intermetallic RhCu2In (#119), neutral antisite In on the Rh sublattice (In_Rh), 32-site supercell, all Δμ = 0 relative to the elemental phases / vdW-DF3-opt1 (remark: doubtful: it includes the strain energy of another functional's geometry) / E_form: 1.51 eV
GaTa4TeSe3S4 (#160) / PET-MAD-S 1.6 (machine-learned potential) / K_0: 63 GPa
La6CN2O3 (C2/m), neutral La vacancy (next to 3 N and 3 O), 36-atom cell, from the pure elements / r²SCAN / E_form: 2.76 eV
intermetallic Ag7Cu2 (#12) / HISS / density of electronic states g(E) within roughly 0.4 eV on either side of the Fermi level: 0.215 states/eV per atom
manganese tin selenide (MnSnSe4) (#12), two-dimensional structure, 1L / r2SCAN+rVV10 / nearest-neighbor distance averaged over all atoms: 2.545 Å / thickness between the outermost atoms: 3.042 Å / lattice constant a: 3.696 Å / lattice parameter b: 6.408 Å
CaY2In9 (P4/mmm), Sn substituting for In (site 1 of 4), 1 in 18 / MACE-MPA-0 (machine-learned potential) / substitution energy: -0.11 eV
intermetallic VCo2Ga3 (#123), (110) surface, film 7.9 angstroms in thickness / LDA / work function: 4.85 eV
Co4P4TeSe3 (#7) / LDA+U (remark: doubtful: it includes the strain energy of another functional's geometry) / formation energy referenced to the Pbca phases of CoPSe and CoPTe: 20.40 meV per atom
intermetallic Hf2MoPd (#225), (110) surface, film 11.5 angstroms in thickness / r²SCAN / surface energy per unit area: 2.22 J/m²
CaLaCo4Ge4 (P4/mmm) / r2SCAN-L / calculated bandgap energy: 0.00 eV
UCoP2 (P4/nmm), (100) surface, 7.3 Å film / PBEsol+SOC (remark: doubtful) / density of electronic states g(E) within roughly 0.2 eV on either side of the Fermi level: 1.736 states/eV per atom / maximum site-projected spin moment: 0.684 μB / largest single-atom μ_orb (magnitude): 0.602 μB
WMo2S6, Sc substituting for W in a sheet, 1 in 4 / PBEsol / work function: 5.85 eV
calcium sulfide (Ca6S5) (#12), (010) surface, film 11.9 angstroms in thickness / PBEsol / calculated bandgap energy: 0.62 eV
lanthanum silver silicide (La2AgSi3) (#69), neutral La vacancy (V_La) (next to 2 Ag and 10 Si), 24 atoms per supercell / optB88-vdW / density of electronic states g(E) within roughly 0.4 eV on either side of the Fermi level: 0.468 states/eV per atom
calcium vanadium oxide (Ca2V2O7) (#12), (110) surface, film 11.2 angstroms in thickness / HSE06 / electron affinity χ: 2.82 eV
A15 Mo3Si (#223), substitutional Cr on the Si site (Cr_Si), sublattice concentration 1/8 / HSE06 / density of electronic states g(E) within roughly 0.4 eV on either side of the Fermi level: 0.398 states/eV per atom / spin polarization around the Fermi energy: 2.83 % / total spin moment m_s of the cell: 3.652 μB / maximum site-projected spin moment: 3.298 μB